Formula; Space group; System; Method; Remark; Result; observed
Ba2Sr2AgAuO4F2; Cm; 2 + 2 superlattice; HISS+SOC; doubtful; hole mass (harmonic mean over directions) 3.592 m_e; -
orthorhombic Fe-Co-Ni-Ir compound Fe2CoNi2Ir7; Cmmm, no. 65; (1,1) superlattice; DFT-PBEsol; -; formation energy -0.01 eV per atom; -
MoWAl10; P312; 1 + 1 superlattice; DFT-HSE06; -; "density of states within about 0.4 eV of the Fermi level 0.148 states/eV per atom; shear modulus (Hill average) 108.9 GPa; Young's modulus (Hill average) 257.1 GPa; highest zone-centre vibration of the computed cell 418.5 cm⁻¹; Poisson's ratio (Hill average) 0.181; longitudinal speed of sound in a polycrystal 7.463 km/s"; -
IrCd2Sn2; Aea2; 1 + 1 superlattice; PET-OMat-S (machine-learned potential); -; elastic Debye temperature 115.8 K; -
rhombohedral Sc3InSe3S3; R3, no. 146; (2,2) superlattice; DFT-HSE06; -; "density 4.217 g/cm³; mean distance to the nearest neighbour 2.610 Å; lattice constant a 6.642 Å; lattice constant c 36.03 Å; mean distance from S to its 4 nearest neighbours 2.618 Å; mean distance from Se to its 4 nearest neighbours 2.702 Å"; -
orthorhombic Mo-Rh-Co-Ni compound Mo4Rh2CoNi; Pmm2, no. 25; (1,1) superlattice; DFT-r2SCAN; -; formation energy -0.04 eV per atom; -
monoclinic HfZrTi2Se2Te6; Pm, no. 6; (1,1) superlattice; rev-vdW-DF2; -; density of states within about 0.4 eV of the Fermi level 0.441 states/eV per atom; -
tetragonal yttrium bismuth oxide Y2BiO2; I4/mmm, no. 139; -; DFT-PBEsol; -; "reflectance at 589 nm 6.103 %; refractive index at 193 nm 1.334; extinction coefficient at 193 nm 1.588"; -
tetragonal Ta-W-Ti-Al compound Ta4W2TiAl; P4/mmm, no. 123; (1,1) superlattice; DFT-PBEsol; -; bulk modulus 199 GPa; -
CaLaCu2Si2Ge2; Amm2; 1 + 1 superlattice; HISS; -; calculated band gap 0.00 eV; -
CoN; F-43m; -; DFT-r2SCAN; -; volume 9.4 Å³ per atom; -
PdPtTe2; P-3m1; 3 + 3 superlattice; DFT-r2SCAN; -; formation energy -0.28 eV per atom; -
LuOBr; -; 2D sheet, parallel bilayer, Br-on-O stacking; r2SCAN+D3(BJ); -; binding energy of the two layers 0.252 J/m²; -
monoclinic rubidium copper silver phosphide Rb4CuAgP2; C2/m, no. 12; (1,1) superlattice; DFT-HSE06; -; "density 3.860 g/cm³; mean distance to the nearest neighbour 2.907 Å; lattice constant a 7.741 Å; lattice constant b 10.40 Å; lattice constant c 6.149 Å; β of the conventional cell 91.16 °"; -
cubic tantalum molybdenum manganese germanide TaMoMnGe; F-43m, no. 216; -; PBEsol+DMFT; -; calculated band gap 0.00 eV; -
trigonal Sr2MnZnO2Se2; P3m1, no. 156; -; DFT-HSE06; -; "reflectance at 589 nm 14.33 %; refractive index at 589 nm 2.218; extinction coefficient at 589 nm 0.001; refractive index at 193 nm 2.533; extinction coefficient at 193 nm 1.067"; -
Sr2CuBi; Fm-3m; -; DFT-PBEsol; -; formation energy -0.46 eV per atom; -
tetragonal Cr-In-Ga compound Cr8InGa; P4/m, no. 83; (1,1) superlattice; DFT-r2SCAN; "not the ground state; doubtful"; "reflectance at 589 nm 60.67 %; refractive index at 589 nm 4.936; refractive index at 193 nm 1.545; extinction coefficient at 193 nm 2.110"; -
rutile WO2; P42/mnm; -; DFT-r2SCAN; -; formation energy -2.01 eV per atom; WO2 (P21/c): formation enthalpy = -587 kJ/mol, or -2.03 eV/atom
trigonal titanium niobium carbide TiNbC; P-3m1, no. 164; (4,4) superlattice; DFT-r2SCAN; -; formation energy -0.68 eV per atom; -
Hf2Fe2Ir2AlGa; P-4m2; 1 + 1 superlattice; PET-OMat-S (machine-learned potential); -; "shear modulus (Hill average) 93.59 GPa; Young's modulus (Hill average) 241.6 GPa; Poisson's ratio (Hill average) 0.291; longitudinal speed of sound in a polycrystal 4.872 km/s; transverse speed of sound in a polycrystal 2.647 km/s; elastic Debye temperature 358.4 K"; -
AlTe; P63/mmc; -; mBEEF; -; formation energy -0.19 eV per atom; -
orthorhombic cobalt carbide Co2C; Pnnm, no. 58; -; HSEsol; -; calculated band gap 0.00 eV; -
cubic Cd-Al-Pd compound CdAlPd2; Fm-3m, no. 225; -; DFT-PBEsol; -; volume 15.4 Å³ per atom; -